First-principles data

Calculations on the reaction [C6H6N]H* + Ru(EtCp)2 → [C6H6N]Ru(EtCp)* + EtCpH (Ru(EtCp)2 = bis(ethylcyclopentadienyl)ruthenium) at a full inhibitor layer of aniline (bound by aniline → aniline*; 3.3 per nm²), less one molecule per cell, on amorphous HfO$_{2}$ with a surface F density of 6.7 nm⁻² (in-plane cell area 1.19 nm², pressure of the gas 10 Pa) with transition-state theory on r²SCAN+rVV10 (remark: not checked against measurements; one patch of a glass that a learned potential made; other bonds change too; the slab has a lower form; with estimated vibrations) yield an Arrhenius activation energy for desorption of the gaseous product at 250 °C of 0.91 eV, a log10 of the product desorption prefactor in s⁻¹ (250 °C) of 18.3 and a log10 of the first-order rate constant for desorption of the gaseous product in s⁻¹ at 250 °C of 9.5.
With r²SCAN+rVV10, we obtain for the reaction Ru(chd)(CO)2* + H2 → Ru(chd)(CO)2(H2) (which leaves the surface) on TiN(111), with a full layer of O in the places of the next N, and H on one O in three, carrying the product of Ru(chd)(CO)3 → Ru(chd)(CO)2* + CO (0.93 nm² periodic slab model) a net Bader charge of the reacting O atom at the TS of -1.24 e and a net Bader charge of the reacting Ru atom at the TS of 0.74 e.